Computed values

* cubic Ti3AuH3 [Pm-3n], neutral gold-site vacancy, 28-atom cell, μi = μi(pure element): vdW-DF (remark: doubtful: it includes the strain energy of another functional's geometry) E_f 3.16 eV
* CaZn11 [I41/amd], neutral Zn vacancy (site 3 of 3), 24-atom cell, Ca-rich: r²SCAN E_f 0.63 eV
* orthorhombic SrMg2Ti2O7 [Imm2], neutral magnesium-on-titanium antisite defect, 24-atom cell, μi = μi(pure element): r²SCAN+D3(BJ) (remark: doubtful: it includes the strain energy of another functional's geometry) E_f 6.36 eV
* rhombohedral Na2AgSbCl6 [R3], neutral sodium-site vacancy (site 1 of 2), 40-atom cell, μi = μi(pure element): r²SCAN E_f 3.81 eV
* orthorhombic In4ClI3 [Cmmm], neutral indium-site vacancy (next to 2 Cl and 4 I), 32-atom cell, μi = μi(pure element): AM05 (remark: doubtful: it includes the strain energy of another functional's geometry) E_f 0.47 eV
* K3Ta2FeO9 [P-3m1], neutral K vacancy (site 1 of 2), 30-atom cell, from the pure elements: r²SCAN E_f 4.72 eV
* rhombohedral MnCr2GeSe6 [R3], neutral chromium-site vacancy (site 1 of 2), 30-atom cell, μi = μi(pure element): r²SCAN+rVV10 (remark: doubtful: it includes the strain energy of another functional's geometry) E_f 2.82 eV
* rhombohedral Mg2Zn5STe6 [R3m], neutral tellurium-site vacancy (site 6 of 6), 42-atom cell, μi = μi(pure element): HSE (remark: doubtful: the cells may differ in a second way, such as a distortion that only some of them made, so their differences needn't come from the stated change) E_f 3.29 eV
* hexagonal CaSb [P-62m], neutral calcium-site vacancy (site 2 of 2), 36-site supercell, μ_Sb at the Sb-rich limit: HSE (remark: doubtful: it includes the strain energy of another functional's geometry) E_f 1.76 eV
* Ge5Si3 [Pm], neutral Si-on-Ge antisite (site 5 of 5), 32-atom cell, Ge-rich: r²SCAN E_f -0.08 eV
* cubic La4Ge3 [I-43d], neutral lanthanum interstitial, 28-site supercell, μ_La at the La-rich limit: r²SCAN+SOC (remark: doubtful: it includes the strain energy of another functional's geometry) E_f 2.14 eV
* tetragonal FrNaH2 [P4/nmm], neutral hydrogen interstitial, 32-atom cell, μi = μi(pure element): r²SCAN (remark: doubtful: the cell's symmetry or starting geometry may have kept it from a lower structure) E_f 2.20 eV
* Hf3TiC2N2 [C2/m], neutral Hf vacancy (site 3 of 4), 48-atom cell, from the pure elements: rev-vdW-DF2 (remark: doubtful: it includes the strain energy of another functional's geometry) E_f 3.19 eV
* monoclinic La6P5S [C2/m], neutral phosphorus-site vacancy (site 3 of 3), 36-atom cell, μi = μi(pure element): SG4 (remark: doubtful: it includes the strain energy of another functional's geometry) E_f 3.35 eV
* hexagonal Sr5InGa5 [P-6m2], neutral gallium-site vacancy (4-fold site), 33-atom cell, μi = μi(pure element): r²SCAN+SOC (remark: doubtful: it includes the strain energy of another functional's geometry) E_f 1.37 eV
* tetragonal La2Zn4Al3Si [P-4m2], neutral aluminum-site vacancy (5-fold site), 40-atom cell, μi = μi(pure element): HSE (remark: doubtful: it includes the strain energy of another functional's geometry) E_f 1.19 eV
* tetragonal Ba2V2O5 [P4/mmm], neutral barium-site vacancy (12-fold site), 36-atom cell, μi = μi(pure element): HSE (remark: doubtful: it includes the strain energy of another functional's geometry) E_f -3.27 eV
* Y4Pd3Ge [Pmm2], neutral Y vacancy (next to 4 Ge and 3 Pd), 32-atom cell, from the pure elements: HSE (remark: doubtful: it includes the strain energy of another functional's geometry) E_f 3.54 eV
* tetragonal Ag9Al2Sn [P4/mmm], neutral silver-site vacancy (site 1 of 4), 24-atom cell, μi = μi(pure element): HSE (remark: doubtful: it includes the strain energy of another functional's geometry) E_f 0.68 eV
* triclinic BaVSnF6 [P1], neutral barium interstitial, 27-atom cell, μi = μi(pure element): GGA-PBEsol (remark: doubtful) E_f -1.11 eV
* monoclinic InGaSe3 [Cc], neutral gallium-on-indium antisite defect, 30-atom cell, μi = μi(pure element): DFT-LDA (remark: doubtful: it includes the strain energy of another functional's geometry) E_f -0.01 eV
* trigonal Zr3RhNiAuZn3 [P3], neutral gold-on-zinc antisite defect, 27-atom cell, μi = μi(pure element): r²SCAN E_f -0.01 eV
* orthorhombic Cs2AgAs [Cmcm], neutral cesium-site vacancy, 32-atom cell, μi = μi(pure element): r²SCAN E_f 1.36 eV
* tetragonal Ba2AgSbO6 [I4/m], neutral oxygen-site vacancy (5-fold site), 50-atom cell, μi = μi(pure element): MACE-MPA-0 (machine-learned potential) E_f 0.79 eV